fluorite-type lutetium dihydride, (111) surface plane, 5.8 Å film by PBE => density of states within about 0.2 eV of the Fermi level 0.228 states/eV per atom
WC-type niobium mononitride, (11-20) surface plane, 4.4 Å film by r²SCAN => density of states within about 0.2 eV of the Fermi level 0.798 states/eV per atom
tantalum mononitride (TaN) (space group P-6m2), (11-20) surface plane, 7.3 Å film by LDA (VWN) => density of states within about 0.2 eV of the Fermi level 0.533 states/eV per atom
TiSnS4 (space group P2/m), ultrathin sheet, 2 layers by rVV10 (remark: doubtful) => density of states within about 0.2 eV of the Fermi level 0.142 states/eV per atom
dhcp aluminum, (0001) surface plane, 16.4 Å film by WC => density of states within about 0.2 eV of the Fermi level 0.472 states/eV per atom
MgNSe3 (space group R-3) by LDA => density of states within about 0.2 eV of the Fermi level 0.159 states/eV per atom
W3Mo (space group R-3m), (0001) surface plane, 4.6 Å film by r²SCAN (remark: doubtful) => density of states within about 0.2 eV of the Fermi level 0.592 states/eV per atom
Ba2IrO4 (space group I4/mmm), (001) surface, 13.1 Å film by r²SCAN => density of states within about 0.2 eV of the Fermi level 0.470 states/eV per atom
D022 tantalum trialuminide by LDA => density of states within about 0.2 eV of the Fermi level 0.154 states/eV per atom, mean Fermi velocity 3.463 10⁵ m/s
Mg3Cd (space group Pm-3m), (111) surface plane, 12.7 Å film by PBE => density of states within about 0.2 eV of the Fermi level 0.466 states/eV per atom
HfZrN (space group Pmn21), (100) surface, 6.6 Å film by PBE => density of states within about 0.2 eV of the Fermi level 0.908 states/eV per atom
rock-salt TiN (space group Fm-3m), (001) surface, 10.4 Å film by r²SCAN => density of states within about 0.2 eV of the Fermi level 0.393 states/eV per atom
NbGe2 (space group P6222), (0001) surface, 6.8 Å film by r²SCAN => density of states within about 0.2 eV of the Fermi level 0.951 states/eV per atom
α-zirconium monosilicide, (100) surface plane, 6.9 Å film by PBE => density of states within about 0.2 eV of the Fermi level 0.554 states/eV per atom
cadmium(II) oxide (CdO) (space group Fm-3m), (001) surface plane, 9.4 Å film by LDA => density of states within about 0.2 eV of the Fermi level 0.059 states/eV per atom
Fe2Co4Ni, (100)-oriented slab, about 10 Å thick (on the ordered crystal's own axes), with Pt for the outermost Co by r²SCAN => density of states within about 0.2 eV of the Fermi level 0.785 states/eV per atom, spin polarisation near the Fermi level -65.27 %, largest spin moment on one atom 3.071 μB